First-principles data

V5Mn4Fe2 [R-3m], (10-11) surface
functional: r2SCAN
work function: 3.77 eV

hexagonal GaMg2Pt (10-10) [P63/mmc]
functional: r2SCAN
work function: 3.80 eV

cubic BePd2Ti (311) [Fm-3m]
functional: r2SCAN
work function: 4.25 eV

hexagonal BFe6Ga2 (10-10) [P-62m]
functional: r2SCAN
work function: 4.58 eV

ScHf5N4 [C2/m], (100) surface
functional: r2SCAN
work function: 3.51 eV

rhombohedral CoNi3Te8 (10-11) [R-3]
functional: r2SCAN
work function: 4.79 eV

B33 HfPt (111) [Cmcm]
functional: r2SCAN
work function: 4.13 eV

hexagonal Ni5Th (11-20) [P6/mmm]
functional: r2SCAN
work function: 3.97 eV

hexagonal CaNi2Rh3 (11-21) [P6/mmm], treated as non-magnetic
functional: r2SCAN
work function: 4.33 eV

rhombohedral Se4Sn3 (0001) [R-3m]
functional: r²SCAN+rVV10
work function: 5.27 eV

tetragonal Au2Y (110) [I4/mmm]
functional: r2SCAN
work function: 3.76 eV

rhombohedral Ge4PdTe8Ti8 (0001) [R-3m]
functional: r2SCAN
work function: 4.83 eV

tetragonal AuHgMn (001) [P4/nmm]
functional: r2SCAN
work function: 4.46 eV

tetragonal N3Ta2 (001) [P-4m2]
functional: r2SCAN
work function: 5.05 eV

orthorhombic Ge2Ir3Mg (210) [Pnma]
functional: r2SCAN
work function: 4.78 eV

tetragonal As2NiPrRh (111) [P4/nmm]
functional: r2SCAN
work function: 4.12 eV

Nb2Al2C [P-3m1], (01-12) surface
functional: r2SCAN
work function: 4.14 eV

trigonal Bi6IrO36Sc5Te6 (01-12) [P321]
functional: r2SCAN
work function: 5.62 eV

tetragonal Al2GeTi (112) [P42/mmc]
functional: r2SCAN
work function: 4.19 eV

hexagonal N6Ta5 (11-20) [P63/mcm]
functional: r2SCAN
work function: 3.84 eV

RuSbTe [Pnma], (100) surface
functional: r2SCAN
work function: 4.71 eV

orthorhombic GeNiSe (010) [Pca21], treated as non-magnetic
functional: r2SCAN
work function: 5.31 eV

trigonal Ni3ReTe8 (0001) [P-3m1]
functional: r2SCAN
work function: 4.64 eV

Sc2B3C [Fmmm], (111) surface
functional: r2SCAN
work function: 3.62 eV